According to r2SCAN, La3As2Se (1 0 3) in Immm has a work function φ of 2.74 eV. According to r2SCAN, the (110) surface of Sc3ZnC in Pm-3m has a work function φ of 2.68 eV. At the r2SCAN+rVV10 level, CaIn2 (10-12) in P6_3/mmc shows a work function φ of 3.52 eV. According to r2SCAN, Zr6C2N (1 1 0) in P4_2/mnm has a work function φ of 3.29 eV. According to r2SCAN, Ti3SnN2 (0001) in P6_3/mmc has a work function φ of 4.90 eV. According to r2SCAN, Ni7PdSn8 (0 1 -1) in P-1 (NSP calculation) has a work function φ of 4.41 eV. According to r2SCAN, the (061) surface of YSi2 in Cmmm has a work function φ of 4.44 eV. In experiments on YSi2 (phase not stated), the work function is 3.48 eV (thermionic emission). At the r2SCAN+rVV10 level, Y2TeI2 (0001) in R-3m shows a work function φ of 3.52 eV. According to r2SCAN, the (3-1-21) surface of V6Mo in R-3 has a work function φ of 4.00 eV. At the r2SCAN level, Fe3Ni2 (01-12) in R-3m shows a work function φ of 4.07 eV. At the r2SCAN level, Fe5Co4Ge (2 0 1) in C2/m shows a work function φ of 4.28 eV. According to r2SCAN, Zr2Pd3P3 (1 0 1) in Pnma has a work function φ of 4.94 eV. According to r2SCAN, TaVB3 (1 5 1) in Cmcm has a work function φ of 4.07 eV. According to r2SCAN+rVV10, the (10-14) surface of HgGe2Sb2 in R-3m has a work function φ of 4.78 eV. At the r2SCAN+rVV10 level, PtAu2Sn4 (4 0 -1) in C2/m shows a work function φ of 4.48 eV. According to PBEsol, ZrSi2-type HfSi2 (0 1 0) has a work function φ of 4.28 eV. In experiments on HfSi2 (Cmcm), the work function is 4.51 eV (298 K).